Calculations on gallium replacing carbon in 4H-carborundum (4H polytype, hexagonal (h) C site, charge +2, 3 unpaired electrons) with GGA-PBEsol (remark: its small supercell probably lowers the symmetry; from a small supercell, whose images affect the defect strongly) yield a minimum principal value of the onsite force-constant tensor Φ$_{ii}$ of the gallium atom of 14.6 eV/Å², an on-site force constant of Ga along the intermediate principal axis of 14.9 eV/Å² and an on-site IFC of Ga (stiffest axis) of 15.0 eV/Å².